Computed values

HISS predicts that Hf2V3Mn in R-3m has a min. optical phonon freq. at Γ (imag. as negative) of 152.6 cm-1. rVV10 predicts that HfSn2Se6 in C2/m has a min. optical phonon freq. at Γ (imag. as negative) of 23.88 cm-1. r2SCAN meta-GGA predicts that Pd2Pt2Al in C2/m has a min. optical phonon freq. at Γ (imag. as negative) of 91.88 cm-1. DFT (PBEsol) gives MgHgZnSe3 in P3m1 a min. optical phonon freq. at Γ (imag. as negative) of 27.26 cm-1. r2SCAN meta-GGA gives CsRbCaH4 in I4mm (+4.5% shear strain between [100] and [001]) a min. optical phonon freq. at Γ (imag. as negative) of 53.50 cm-1, a mean electronic dielectric constant ε_∞ of 2.909 and a static refractive index n(0) averaged over directions of 1.706. r2SCAN meta-GGA predicts that BaCuAs2 in Cmcm has a min. optical phonon freq. at Γ (imag. as negative) of 72.10 cm-1. r2SCAN+D3(BJ) gives InTe in R3m (-1.5% biaxial strain in the (0001) plane) a min. optical phonon freq. at Γ (imag. as negative) of 34.35 cm-1. HSE06 hybrid DFT predicts that Ag2Pb2S3 in C2/m (on the lattice of Na2Pb2S3) has a min. optical phonon freq. at Γ (imag. as negative) of -57.10 cm-1. r2SCAN meta-GGA predicts that Mn2GaC in P63/mmc (on the lattice of Mo2GaC) has a min. optical phonon freq. at Γ (imag. as negative) of 65.17 cm-1. MACE-MPA-0 (machine-learned potential) gives BaCdO2 in P3121 a min. optical phonon freq. at Γ (imag. as negative) of 19.48 cm-1. DFT (PBEsol) gives Ba2Ga2TaNbO10 in P-1 (+1.2% biaxial strain in the (001) plane) a min. optical phonon freq. at Γ (imag. as negative) of 59.97 cm-1, a mean electronic dielectric constant ε_∞ of 4.511 and a static refractive index n(0) averaged over directions of 2.124. r2SCAN+rVV10 predicts that TaNb2S2Se4 in P3m1 has a min. optical phonon freq. at Γ (imag. as negative) of 21.40 cm-1. r2SCAN meta-GGA gives HgTl2PbCl4 in C2/m (-3% biaxial strain in the (100) plane, other dimensions held) a min. optical phonon freq. at Γ (imag. as negative) of 23.84 cm-1, a mean electronic dielectric constant ε_∞ of 5.022 and a static refractive index n(0) averaged over directions of 2.241. vdW-DF predicts that TiAuZn2 in F-43m has a min. optical phonon freq. at Γ (imag. as negative) of 134.4 cm-1. DFT (PBEsol) gives SrNiSnN in P4/nmm a min. optical phonon freq. at Γ (imag. as negative) of 64.09 cm-1, a phonon-limited basal-plane resistivity at 300 K of 30.96 μΩ·cm, a 300 K lattice-scattering resistivity along c of 97.73 μΩ·cm, a dimensionless electron–phonon coupling λ_el-ph of 0.347 and a mean free path of electrons at 300 K of 7.806 nm. r2SCAN meta-GGA predicts that CdZnSi2SbP3 in P1 (at 8 GPa) has a min. optical phonon freq. at Γ (imag. as negative) of 60.29 cm-1.